{"formula": "gas-phase ligand exchange Rh(acac)(cod) + Zn(C2H5)2 → Rh(C2H5)(cod) + Zn(C2H5)(acac)", "case": "acac: acetylacetonate, cod: 1,5-cyclooctadiene", "xc": "transition-state theory with Eckart tunneling on PBE0-D3(BJ)//ωB97X-D3(BJ)", "remark": "not checked against measurements; part of the path wasn't followed, so the barrier may be higher", "log10 rate constant (cm3 molecule-1 s-1, 100 °C, high-P limit)": -19.1, "log10 rate constant (cm3 molecule-1 s-1, 200 °C, high-P limit)": -18.5, "log10 rate constant (cm3 molecule-1 s-1, 300 °C, high-P limit)": -18.2, "log10 rate constant (cm3 molecule-1 s-1, 400 °C, high-P limit)": -17.9}
{"formula": "CsCl-type RuAl Σ9 (221)[1-10] symmetric tilt grain boundary with interstitial H", "case": "areal solute density 1.25 atoms/nm²", "xc": "PBEsol + Landauer transport", "remark": "the same calculation in r2SCAN missed its lab check on pure metals' clean boundaries; may not be converged", "solute-induced increase in specific grain boundary resistance [fΩ m²]": 0.028, "specific resistance [fΩ m²]": 0.847, "mean electron reflectance [%]": 53.9, "Landauer conductance per unit area [×10¹⁵ S/m²]": 0.6360}
{"formula": "SiH2(NEt2)2 adsorbed on amorphous HfO2 with 6.7 OH per nm²", "case": "undissociated, 0.42 molecules/nm²", "xc": "r2SCAN+rVV10", "remark": "not checked against measurements; one small patch, and a learned potential made the glass", "binding energy to the surface (negative if bound) [eV]": -1.34}
{"formula": "C54 TiSi2", "sg": "Fddd", "case": "interstitial F, in the lowest form on its migration path", "xc": "RPBE", "remark": "a rival form or path lies close; not checked against measurements", "trace of the relaxation volume tensor [Å^3]": 16.3}
{"formula": "bare W(110) substrate", "case": "ordered monolayer of the thiol C2H6S (R-SH → RS* + ½ H2, R = ethyl), surface density 4.72 molecules per nm², 1 in each cell", "xc": "optB88-vdW on rev-vdW-DF2 geometries", "remark": "not checked against measurements; noisy by about 0.05 eV", "WF of the uncoated surface [eV]": 5.07}
{"formula": "diamond (C)", "case": "Cl_C, charge state -1, 2 unpaired electrons, free-carrier scattering neglected", "xc": "PBEsol (partly with r2SCAN force constants) + T-matrix and Boltzmann transport", "remark": "the same calculation in r2SCAN missed its lab check on dopants that give free carriers; leaves out scattering by the defect's spin or reorientation; from a small supercell, whose images affect the defect strongly; the force constants are rough", "concentration of defects at which the phonon thermal conductivity at room temperature falls by 10% [cm^-3]": 1.2e+18, "concentration of defects at which the phonon thermal conductivity at room temperature falls by 50% [cm^-3]": 1.8e+19}
{"formula": "amorphous gallium-zinc oxide (5:1 Ga:Zn)", "case": "O atom (neighbours Ga at 1.82 Å (which has 5 O), Zn at 1.89 Å (4 O), Zn at 1.99 Å (3 O); 2.48 Å from the defect) at an O vacancy (charge 0; the missing O was bonded to 2 Ga and 2 Zn; nearest metals Zn at 1.6 Å, Ga at 1.6 Å, Zn at 2.2 Å, Ga at 2.3 Å and Ga at 3.2 Å)", "xc": "LAK on r2SCAN geometries", "remark": "such values missed their lab check; a learned potential made the glass", "oxygen-17 quadrupolar coupling C_Q [MHz]": -4.69, "asymmetry parameter of the nuclear quadrupole interaction": 0.84}
{"formula": "Si substituting for Co at the coincidence interface of B20 CoSi(001) with Ti(0001)", "case": "substituting on the most open Co site, one antisite atom per 1.15 nm², matched at 6:15 surface cells, rotated by 0°, Ti strained by 3.4% and -0.5%", "xc": "r²SCAN", "remark": "not checked against measurements; an idealized interface, with no sites tried inside the Ti; the partner has distorted; a lower, rearranged form isn't counted; may not be fully relaxed; the host has moments that may be an artifact; the interface was relaxed in a higher electronic state", "impurity segregation energy with respect to a substitutional lattice site in bulk CoSi (negative if bound) [eV]": -1.85}
{"formula": "amorphous In-Ga-Zn oxide (In:Ga:Zn = 1:2:1)", "case": "O atom (bonded to 1 In, 2 Ga and 1 Zn; 2.91 Å from the defect) at an O vacancy holding one H (charge +1; as H on metal; the missing O was bonded to 3 Ga; nearest metals Ga at 1.7 Å, Ga at 2.7 Å, Zn at 3.2 Å, Ga at 3.3 Å and Zn at 3.5 Å)", "xc": "HSE06 on r2SCAN geometries", "remark": "such values missed their lab check; a learned potential made the glass", "oxygen-17 quadrupolar coupling C_Q [MHz]": -2.52}
{"formula": "abstraction CoCl2(g) + H(g) → CoCl(g) + HCl(g)", "xc": "ωB97M-V//ωB97X-D3(BJ)", "Eckart-barrier tunneling enhancement factor at the highest saddle point at 100 °C": 1, "Eckart-barrier tunneling enhancement factor at the highest saddle point at 200 °C": 1, "Eckart-barrier tunneling enhancement factor at the highest saddle point at 300 °C": 1, "Eckart-barrier tunneling enhancement factor at the highest saddle point at 400 °C": 1}
{"formula": "β-Ga2O3", "sg": "C2/m", "case": "interstitial O, charge -1, spin 1/2, about Ci symmetry, nucleus: Ga with 6 O at 1.93 to 2.15 Å, 2.53 Å from the atom with the most spin, mean of 2 alike", "xc": "PBEsol on HSE06 geometries", "remark": "this charge is never the stable one; the isotropic part lacks core polarization", "isotropic hf interaction constant a of ⁶⁹Ga [MHz]": -24.0, "axial hyperfine coupling constant b of ⁶⁹Ga (with A∥ = a + 2b) [MHz]": -0.46}
{"formula": "inward diffusive transport of O at the mixed Al–Sc termination of Al3Sc(111)", "case": "weakest-bound O_ads of 4 per cell (4.6 atoms nm⁻²), starting in the first 2.15 Å below the surface and ending 2.15–4.3 Å below it, both at minimum-energy sites, coadsorbates staying on the surface", "xc": "r2SCAN+rVV10 on rescaled rev-vdW-DF2 geometries", "remark": "not checked against measurements; a lower route may have been missed", "overall barrier height excluding zero-point energy [eV]": 1.23}
{"formula": "gaseous ZnO⁺", "case": "doublet, cation of: zinc monoxide", "xc": "ωB97X-D3(BJ)", "vibrational zero-point energy [eV]": 0.041, "ωe [cm^-1]": 655}
{"formula": "removal of one iodine atom from an isolated FeI3 molecule to leave FeI2", "xc": "ωB97M-V//ωB97X-D3(BJ)", "remark": "not checked against measurements; unsure, as CCSD(T) disagrees", "bond cleavage energy at 0 K [eV]": 0.89}
{"formula": "one K atom on free-standing pristine monolayer 1T-PtS2", "case": "at the transition state for passing through", "xc": "r2SCAN+rVV10", "out-of-plane distance from the centre plane of the sheet [Å]": 0.32, "q_Bader(K) [e]": 0.75, "shortest K–S distance d_min [Å]": 2.77, "shortest K–Pt distance d_min [Å]": 2.82, "sheet distortion energy (E_dist) [eV]": 6.79}
{"formula": "the gas-phase dissociative ionization e⁻ + CF3COMe → CH3C(O)CF2 + F⁺ + 2 e⁻", "case": "parent molecule: 1,1,1-trifluoroacetone", "xc": "CCSD(T)//ωB97X-D3(BJ)", "thermodynamic threshold (T = 0 K) [eV]": 22.36}